First-principles data

- a-SiO<sub>2</sub> (4.1 OH/nm²), C atom (in a molecule with no bond to the surface; bonded to 3 H and N; one of 3 alike) of intact adsorbed NMe3, coverage 0.69 per nm²: r2SCAN+rVV10 (remark: one small patch, and a learned potential made the glass; the surface is metastable, as it has a lower form; at best metastable, as a reacted form is lower) shortest bond length C-H 1.09 Å, longest bond length C-H 1.10 Å, bond length C-N 1.47 Å, height above the adsorbate-free surface's top heavy atom 1.8 Å
- clean Ru(0001), C atom (bonded to 3 H and N; one of 3 alike) of intact adsorbed NMe3, coverage 0.99 per nm²: r2SCAN+rVV10 shortest bond length C-H 1.09 Å, longest bond length C-H 1.10 Å, bond length C-N 1.48 Å, height above the adsorbate-free surface's top heavy atom 2.9 Å
- hydroxyl-covered monoclinic HfO<sub>2</sub>(-111) with OH densities of 2.3 nm⁻² (terminal) and 2.3 nm⁻² (bridging), C atom (in C6H16HfN2; bonded to 2 H, N and C; C-N 1.49 Å, C-C 1.53 Å) of the adsorbed product of the step O-H* + O-Hf(NEtMe)3* → (O)2Hf(NEtMe)2* + HNEtMe (earlier: Hf(NEtMe)4 binds at O-H and loses NEtMe as HNEtMe), coverage 0.76 per nm²: r2SCAN+rVV10 (remark: the product may have lower forms) shortest bond length C-H 1.09 Å, longest bond length C-H 1.10 Å, height above the adsorbate-free surface's top heavy atom 1.3 Å
- adsorbate-free Si(100) with buckled Si-Si dimers in a p(2×2) arrangement, C atom (bonded to 3 H and N; one of 6 alike) of intact adsorbed SiH(NMe2)3, coverage 0.85 per nm²: r2SCAN+rVV10 (remark: at best metastable, as a reacted form is lower) shortest bond length C-H 1.09 Å, longest bond length C-H 1.10 Å, bond length C-N 1.46 Å, height above the adsorbate-free surface's top heavy atom 4.8 Å
- bare Rh(111), C atom (bonded to 3 H and Si; C-Si 1.89 Å) of intact adsorbed SiMe4, coverage 1.01 per nm²: r2SCAN+rVV10 shortest bond length C-H 1.09 Å, longest bond length C-H 1.13 Å, height above the adsorbate-free surface's top heavy atom 2.8 Å
- NH<sub>2</sub>/NH-terminated β-Si<sub>3</sub>N<sub>4</sub>(0001) with 6.0 NH<sub>2</sub> nm⁻² and 6.0 NH nm⁻², C atom (bonded to 3 H and C; one of 3 alike) of intact adsorbed GaEt3, coverage 0.67 per nm²: r2SCAN+rVV10 shortest bond length C-H 1.09 Å, longest bond length C-H 1.10 Å, bond length C-C 1.53 Å, height above the adsorbate-free surface's top heavy atom 2.9 Å
- gaseous bis(1-dimethylamino-2-methyl-2-propoxo)germanium (Ge(dmamp)2), C atom (bonded to 2 H, N and C; C-N 1.47 Å, C-C 1.56 Å), isolated molecule: r2SCAN+rVV10 shortest bond length C-H 1.09 Å, longest bond length C-H 1.10 Å
- clean Mo(110), C atom (in C4H12NSi; bonded to 3 H and N; one of 2 alike) of reacted SiMe3(NMe2) (split into C4H12NSi (on Mo) and CH3 (on Mo)), coverage 0.89 per nm²: r2SCAN+rVV10 (remark: other products may be lower) shortest bond length C-H 1.09 Å, longest bond length C-H 1.10 Å, bond length C-N 1.47 Å, height above the adsorbate-free surface's top heavy atom 3.0 Å